Simulation summary

Within r2SCAN, MnCuZn<sub>4</sub> (P4/mmm) is found to have a magnetic moment per atom of 0.63 μB per atom.

Within r2SCAN, CoIn3 (Pnma) is found to have a magnetic moment per atom of 0.00 μB per atom.

Within r²SCAN+U+rVV10, AgMoCl<sub>6</sub> (R-3) is found to have a magnetic moment per atom of 0.12 μB per atom.

Fr3CrF6 (Fm-3m) was studied in r²SCAN+U, where its magnetic moment per atom equals 0.30 μB per atom.

Within r²SCAN+U, K<sub>2</sub>MnU<sub>3</sub>O<sub>11</sub> (R-3c) is found to have a magnetic moment per atom of 0.29 μB per atom.

Within r2SCAN, Ba4Ir3TaO12 (R-3m) is found to have a magnetic moment per atom of 0.00 μB per atom.

SnVF<sub>4</sub> (C2/c) was studied in r²SCAN+U, where its magnetic moment per atom equals 0.00 μB per atom.

vanadium diantimonide (C2/m) was studied in r2SCAN, where its magnetic moment per atom equals 0.00 μB per atom.

Ba6AuSe2I3 (C2/m) was studied in r²SCAN+rVV10, where its magnetic moment per atom equals 0.00 μB per atom.

Cu3(SeO3)2Br2 (C2/m) was studied in r²SCAN+U+rVV10, where its magnetic moment per atom equals 0.00 μB per atom.

Within r2SCAN, Rb6Hg3F14 (P3) is found to have a magnetic moment per atom of 0.09 μB per atom.

Within r²SCAN+rVV10, Cu<sub>3</sub>P<sub>2</sub>Se<sub>8</sub> (P-3m1) is found to have a magnetic moment per atom of 0.00 μB per atom.

Within r2SCAN, RbK2MnH6 (Fm-3m, cubic) is found to have a magnetic moment per atom of 0.00 μB per atom.

Within r²SCAN+U, Sr<sub>5</sub>Cr<sub>5</sub>O<sub>14</sub> (R-3m) is found to have a magnetic moment per atom of 0.00 μB per atom.

Within r2SCAN, Ra<sub>2</sub>AgF<sub>8</sub> (Immm) is found to have a magnetic moment per atom of 0.00 μB per atom.

Within r2SCAN, AgCu<sub>2</sub>F<sub>8</sub> (P2<sub>1</sub>/c) is found to have a magnetic moment per atom of 0.00 μB per atom.

Within r2SCAN, YIrO4 (P21/c) is found to have a magnetic moment per atom of 0.00 μB per atom.

Within r2SCAN, RbNaOs2O8 (C2/m) is found to have a magnetic moment per atom of 0.00 μB per atom.

Within r2SCAN, Sc6Ir7Al16 (Fm-3m) is found to have a magnetic moment per atom of 0.03 μB per atom.

Fe<sub>2</sub>AuCl<sub>6</sub> (C2) was studied in r²SCAN+U+rVV10, where its magnetic moment per atom equals 0.11 μB per atom.

Zn<sub>4</sub>MnO<sub>5</sub> (P3m1) was studied in r²SCAN+U, where its magnetic moment per atom equals 0.00 μB per atom.

Within r2SCAN, Sr<sub>4</sub>AuO<sub>6</sub> (R-3c) is found to have a magnetic moment per atom of 0.09 μB per atom.

Within r2SCAN, HfTi<sub>2</sub>Al<sub>3</sub> (Cmmm) is found to have a magnetic moment per atom of 0.00 μB per atom.

Within r2SCAN, Y<sub>10</sub>RuAg<sub>3</sub> (P6<sub>3</sub>/mmc) is found to have a magnetic moment per atom of 0.05 μB per atom.

CaNi<sub>5</sub>As<sub>2</sub> (Immm) was studied in r2SCAN, where its magnetic moment per atom equals 0.11 μB per atom.

Within r2SCAN, NiPd<sub>6</sub>Ga<sub>2</sub> (Fmmm) is found to have a magnetic moment per atom of 0.00 μB per atom.

Within r2SCAN, Li2USe3 (C2/m, monoclinic) is found to have a magnetic moment per atom of 0.33 μB per atom.

Sc2MoAg (P4/mmm) was studied in r2SCAN, where its magnetic moment per atom equals 0.00 μB per atom.

Within r²SCAN+U, Bi<sub>11</sub>Co<sub>2</sub>O<sub>20</sub> (P1) is found to have a magnetic moment per atom of 0.03 μB per atom.

Within r2SCAN, V<sub>2</sub>Co<sub>3</sub>Ru (Cmmm) is found to have a magnetic moment per atom of 0.00 μB per atom.

Within r2SCAN, KPuO<sub>4</sub> (C2/c) is found to have a magnetic moment per atom of 0.00 μB per atom.

Within r²SCAN+U, ZnCoF<sub>5</sub> (C2/c) is found to have a magnetic moment per atom of 0.00 μB per atom.